With scalar-relativistic r²SCAN, we obtain for a two-atom system of uncharged P and Ge in free space (lowest electronic state found, positive if the Ge end is positive) a dipole moment μ at an interatomic distance of 1.1 Å of 0.02 D, a dipole moment μ at an interatomic distance of 1.2 Å of 0.13 D, a dipole moment μ at an interatomic distance of 1.3 Å of 0.31 D, a dipole moment μ at an interatomic distance of 1.4 Å of 0.51 D, a dipole moment μ at an interatomic distance of 1.5 Å of 0.69 D and a dipole moment μ at an interatomic distance of 1.6 Å of 0.85 D.
Calculations on PtTaTe<sub>5</sub> (Cmcm) (r2SCAN structure, axes a < b < c) with r²SCAN + Boltzmann transport with a constant mean free path (remark: this method missed its lab check; without dispersion, so weakly bound layers or chains may lie too far apart; so anisotropic that a polycrystal's value can lie far from the mean; numerically unsure, as it hardly conducts in one direction) yield a weak-field ordinary Hall coefficient at 295 K with the magnetic field along the a axis of 49.8 ×10⁻¹⁰ m³/C, an ordinary R<sub>H</sub> (B ∥ b, B → 0, 295 K) of 7.55 ×10⁻¹⁰ m³/C, an ordinary weak-field Hall coefficient at 295 K with the field along the c axis (negative for electron-like carriers) of 11.8 ×10⁻¹⁰ m³/C and a directionally averaged low-field Hall coefficient R<sub>0</sub> at T = 295 K of 23.1 ×10⁻¹⁰ m³/C.
With r²SCAN on HSE06 geometries, we obtain for Ru at the Hf position (Ru<sub>Hf</sub>) in m-hafnium oxide (charge +1, spin 3/2, about C1 symmetry, nucleus: O with 1 Ru at 2.06 Å and 3 Hf at 2.18 to 2.31 Å, 2.06 Å from the atom with the most spin) an eQV_zz/h at the ¹⁷O nucleus of -3.35 MHz and a N↑ − N↓ in the atom's Voronoi cell of 0.085 electrons.
Calculations on the gas-phase dissociation BCl2(SMe) → BCl(SMe) + Cl with ωB97M-V//ωB97X-D3(BJ) (remark: not checked against measurements) yield a BDE(0 K) of 5.14 eV.